Calculated properties

compound & space group & theory & energy relative to the P-4m2 structure [meV/atom] \\
\hline
ordered Mg0.5Cd0.5Se & No. 26 & PBEsol & -1.58 \\